Computed values

Crystal, Symmetry, Case, Method, Remark, E_f [eV]
hexagonal Ti5Ir3, P6_3/mcm, "neutral hydrogen at an interstitial site, 32-atom host supercell, chemical potentials taken from the elemental phases", vdW-DF3-opt1, doubtful: it includes the strain energy of another functional's geometry, -0.83
rhombohedral Hf4Zr3C7, R-3m, "neutral zirconium-on-hafnium antisite (site 1 of 2), 42-atom host supercell, chemical potentials taken from the elemental phases", MS-B86bl, doubtful: it includes the strain energy of another functional's geometry, 0.14
monoclinic Ag5SnSe6, C2/m, "neutral silver monovacancy (site 1 of 3), 36-atom host supercell, chemical potentials taken from the elemental phases", PET-OMAD-S (machine-learned potential), -, 0.41
tetragonal TiRh5Zn2, I4/mmm, "neutral titanium-on-zinc antisite, 32-atom host supercell, chemical potentials taken from the elemental phases", r2SCAN+SOC, doubtful: it includes the strain energy of another functional's geometry, -1.17
rhombohedral Hf2WCr3, R-3m, "neutral chromium monovacancy, 24-atom host supercell, chemical potentials taken from the elemental phases", r2SCAN+rVV10, -, 3.70
orthorhombic InGa3As4, Pmm2, "neutral copper at an interstitial site, 32-atom host supercell, chemical potentials taken from the elemental phases", hybrid DFT (HSE06), doubtful: it includes the strain energy of another functional's geometry, 2.16
cubic TiPdNiAl, F-43m, "neutral titanium-on-nickel antisite, 32-atom host supercell, chemical potentials taken from the elemental phases", DFT (r2SCAN), -, 0.72
hexagonal Nb4ZnAlC2, P-6m2, "neutral niobium monovacancy (site 1 of 2), 32-atom host supercell, chemical potentials taken from the elemental phases", DFT-LDA, doubtful: it includes the strain energy of another functional's geometry, 4.37
orthorhombic Ti5Ru6Al, Immm, "neutral ruthenium monovacancy (next to 1 Al and 7 Ti), 24-atom host supercell, chemical potentials taken from the elemental phases", hybrid DFT (HSE06), doubtful: it includes the strain energy of another functional's geometry, 4.04
tetragonal MgY2Pt3Ge4, P-4m2, "neutral platinum-on-germanium antisite (site 2 of 3), 30-atom host supercell, chemical potentials taken from the elemental phases", DFT (r2SCAN), -, 0.45
triclinic LaTl5S4, P-1, "neutral sulfur monovacancy (next to 2 La and 4 Tl), 30-atom host supercell, chemical potentials taken from the elemental phases", DFT (PBEsol), -, 2.75
rhombohedral RhTe6Cl3, R-3c, "neutral native tellurium interstitial, 40-atom host supercell, chemical potentials taken from the elemental phases", HSE06+D3(BJ), doubtful: it includes the strain energy of another functional's geometry, 0.72
rhombohedral GaAl4P2As3, R3m, "neutral phosphorus-on-arsenic antisite (site 2 of 3), 70-atom host supercell, chemical potentials taken from the elemental phases", r2SCAN+D4, -, -0.26
orthorhombic Ta2NbMoB4, Amm2, "neutral boron monovacancy (site 3 of 3), 24-atom host supercell, chemical potentials taken from the elemental phases", DFT (r2SCAN), -, 2.22
triclinic LaNiCu11, P-1, "neutral hydrogen at an interstitial site, 26-atom host supercell, chemical potentials taken from the elemental phases", PET-OMat-S (machine-learned potential), -, 0.00
hexagonal FrZnAs, P6_3/mmc, "neutral lithium at an interstitial site, 24-atom host supercell, chemical potentials taken from the elemental phases", rMS-RPBEl, doubtful: it includes the strain energy of another functional's geometry, 1.57
orthorhombic In8P6AsSb, Amm2, "neutral antimony-on-indium antisite (next to 1 As, 2 P and 1 Sb), 32-atom host supercell, chemical potentials taken from the elemental phases", hybrid DFT (HSE06), doubtful: it includes the strain energy of another functional's geometry, 2.31
LaRhZn11, P-1, "neutral Zn vacancy (next to 2 La, 1 Rh and 9 Zn), 26-atom cell, from the pure elements", PET-MAD-S 1.6 (machine-learned potential), -, 0.95
tetragonal Hf2NbTe2, I4/mmm, "neutral hafnium monovacancy, 25-atom host supercell, chemical potentials taken from the elemental phases", rev-vdW-DF2, -, 2.95
rhombohedral FeCuBi2O6, R3, "neutral bismuth monovacancy (site 2 of 2), 40-atom host supercell, chemical potentials taken from the elemental phases", DFT (r2SCAN), not the ground state; doubtful, 5.82
Zr3Ge2SiN8, Imm2, "neutral N vacancy (next to 1 Ge and 3 Zr), 28-atom cell, from the pure elements", DFT (PBEsol), -, 2.42
orthorhombic PtNi5Al6, Pmmm, "neutral platinum-on-aluminum antisite (next to 6 Al, 6 Ni and 2 Pt), 24-atom host supercell, chemical potentials taken from the elemental phases", DFT (PBEsol), -, 0.73
monoclinic In5GaSb6, P2, "neutral indium monovacancy (site 1 of 3), 24-atom host supercell, chemical potentials taken from the elemental phases", r2SCAN+D3(BJ), doubtful: it includes the strain energy of another functional's geometry, 2.89
monoclinic InB4Sb5, Cm, "neutral antimony monovacancy (next to 3 B), 30-atom host supercell, chemical potentials taken from the elemental phases", DFT-LDA, doubtful: it includes the strain energy of another functional's geometry, 0.64